ZrPt$_2$Cu (P4/mmm) was studied in DFT (r2SCAN), where its Zr 4d orbital occupancy per atom equals 2.9, its Zr 4d-band center vs. E$_F$ (occupied states) equals -3.60 eV, its Pt 5d orbital occupancy per atom equals 9.0, its Pt 5d-band center vs. E$_F$ (occupied states) equals -3.81 eV, its Cu 3d orbital occupancy per atom equals 9.7 and its Cu 3d-band center vs. E$_F$ (occupied states) equals -2.78 eV. Within r²SCAN+rVV10, Rb2YGaBr6 (P21/c) is found to have a Rb 4p orbital occupancy per atom of 6.0, a normalized first moment of the occupied Rb 4p projected density of states about the VBM of -9.96 eV, an Y 4d orbital occupancy per atom of 1.7, a Ga 4s orbital occupancy per atom of 1.9, a normalized first moment of the occupied Ga 4s projected density of states about the VBM of -2.83 eV and a Ga 4p orbital occupancy per atom of 0.9. Within DFT (r2SCAN), Ru$_3$Al$_2$B$_2$ (Cmmm) is found to have a Ru 4d orbital occupancy per atom of 7.4, a Ru 4d-band center vs. E$_F$ (occupied states) of -3.38 eV, an Al 3p orbital occupancy per atom of 1.9, an Al 3p-band center vs. E$_F$ (occupied states) of -4.68 eV, a B 2p orbital occupancy per atom of 2.4 and a B 2p-band center vs. E$_F$ (occupied states) of -6.46 eV. YPd3Sb2 (C2/m) was studied in DFT (r2SCAN), where its Sb 5p orbital occupancy per atom equals 3.5 and its Sb 5p-band center vs. E$_F$ (occupied states) equals -3.90 eV. Within DFT (r2SCAN), Rh$_4$Zn$_5$Ge (C2/m) is found to have a Ge 4p orbital occupancy per atom of 3.1 and a Ge 4p-band center vs. E$_F$ (occupied states) of -4.66 eV. Within DFT (r2SCAN), ZrMnGe2 (P4/nmm) is found to have a Ge 4p orbital occupancy per atom of 3.0 and a Ge 4p-band center vs. E$_F$ (occupied states) of -3.29 eV. Within r²SCAN+rVV10, C$_2$H$_5$O$_5$P (P2$_1$2$_1$2$_1$) is found to have a C 2p orbital occupancy per atom of 2.5, a normalized first moment of the occupied C 2p projected density of states about the VBM of -4.36 eV, a H 1s orbital occupancy per atom of 0.5, a normalized first moment of the occupied H 1s projected density of states about the VBM of -5.81 eV, a P 3p orbital occupancy per atom of 1.3 and a normalized first moment of the occupied P 3p projected density of states about the VBM of -5.25 eV. Tl$_3$FeCl$_5$ (I422) was studied in r²SCAN+U+rVV10, where its Tl 6s orbital occupancy per atom equals 1.9, its normalized first moment of the occupied Tl 6s projected density of states about the VBM equals -3.46 eV, its Tl 6p orbital occupancy per atom equals 0.8, its Fe 3d orbital occupancy per atom equals 6.2, its normalized first moment of the occupied Fe 3d projected density of states about the VBM equals -3.68 eV and its Cl 3p orbital occupancy per atom equals 5.5.